Formula  Symmetry  Functional  Result
KNO2  P21/c  r²SCAN  density-of-states mass of conduction electrons 9.6 mₑ; conduction-band effective DOS at 300 K 7.5e+20 per cm³; energy separation to the next conduction band 0.00 eV; effective mass (holes) 22 mₑ; valence-band density-of-states effective mass 21 mₑ; valence band effective density of states Nv at 300 K 2.5e+21 per cm³
C12H10MnN2O6  C2/c  r²SCAN+rVV10  density-of-states mass of conduction electrons 12 mₑ; conduction-band effective DOS at 300 K 1.1e+21 per cm³; energy distance to the next-lowest conduction band with the same spin orientation 0.03 eV; valence-band density-of-states effective mass 21 mₑ; valence band effective density of states Nv at 300 K 2.3e+21 per cm³; energy separation to the next valence band of the same spin 0.00 eV
K3GaF6  P21/c  r²SCAN  density-of-states mass of conduction electrons 0.56 mₑ; conduction-band effective DOS at 300 K 1.1e+19 per cm³; energy separation to the next conduction band 1.68 eV; effective mass (holes) 42 mₑ; valence-band density-of-states effective mass 28 mₑ; valence band effective density of states Nv at 300 K 3.8e+21 per cm³
Ca(ClO4)2·4H2O  P-1  r²SCAN+rVV10  density-of-states mass of conduction electrons 0.58 mₑ; conduction-band effective DOS at 300 K 1.1e+19 per cm³; energy separation to the next conduction band 0.77 eV; effective mass (holes) 30 mₑ; valence-band density-of-states effective mass 15 mₑ; valence band effective density of states Nv at 300 K 1.4e+21 per cm³
Tb3ReO7  Amm2  r²SCAN  density-of-states mass of conduction electrons 8.3 mₑ; conduction-band effective DOS at 300 K 6e+20 per cm³; energy distance to the next-lowest conduction band with the same spin orientation 0.00 eV; effective mass (holes) 16 mₑ; valence-band density-of-states effective mass 8.5 mₑ; valence band effective density of states Nv at 300 K 6.2e+20 per cm³
RbTbSe2  R-3m  r²SCAN+rVV10  density-of-states mass of conduction electrons 1.3 mₑ; conduction-band effective DOS at 300 K 3.8e+19 per cm³; energy separation to the next conduction band 2.41 eV; effective mass (holes) 0.70 mₑ; valence-band density-of-states effective mass 1.4 mₑ; valence band effective density of states Nv at 300 K 4.3e+19 per cm³
CuGa2O4  I41/amd  r²SCAN  density-of-states mass of conduction electrons 4.4 mₑ; conduction-band effective DOS at 300 K 2.3e+20 per cm³; energy distance to the next-lowest conduction band with the same spin orientation 0.00 eV; effective mass (holes) 2.3 mₑ; valence-band density-of-states effective mass 8.7 mₑ; valence band effective density of states Nv at 300 K 6.5e+20 per cm³
MnCr2NbO8  Cmmm  r²SCAN+U  density-of-states mass of conduction electrons 6.8 mₑ; conduction-band effective DOS at 300 K 4.5e+20 per cm³; energy distance to the next-lowest conduction band with the same spin orientation 1.04 eV; effective mass (holes) 2.2 mₑ; valence-band density-of-states effective mass 5.8 mₑ; valence band effective density of states Nv at 300 K 3.5e+20 per cm³
FrTl5Cl6  C2/m  r²SCAN+rVV10  density-of-states mass of conduction electrons 0.67 mₑ; conduction-band effective DOS at 300 K 1.4e+19 per cm³; energy separation to the next conduction band 0.48 eV; effective mass (holes) 1.1 mₑ; valence-band density-of-states effective mass 1.3 mₑ; valence band effective density of states Nv at 300 K 3.8e+19 per cm³
HfSnSe3  Pnma  r²SCAN+rVV10  density-of-states mass of conduction electrons 2.1 mₑ; conduction-band effective DOS at 300 K 7.5e+19 per cm³; energy separation to the next conduction band 0.00 eV; effective mass (holes) 0.64 mₑ; valence-band density-of-states effective mass 1.1 mₑ; valence band effective density of states Nv at 300 K 2.9e+19 per cm³
Sr2NF  I41/amd  r²SCAN  density-of-states mass of conduction electrons 0.34 mₑ; conduction-band effective DOS at 300 K 4.9e+18 per cm³; energy separation to the next conduction band 0.27 eV; effective mass (holes) 1.1 mₑ; valence-band density-of-states effective mass 2.9 mₑ; valence band effective density of states Nv at 300 K 1.2e+20 per cm³
Rb3Au3Sb2  R-3m  r²SCAN+rVV10  density-of-states mass of conduction electrons 0.40 mₑ; conduction-band effective DOS at 300 K 6.4e+18 per cm³; energy separation to the next conduction band 0.63 eV; effective mass (holes) 0.55 mₑ; valence-band density-of-states effective mass 2.8 mₑ; valence band effective density of states Nv at 300 K 1.2e+20 per cm³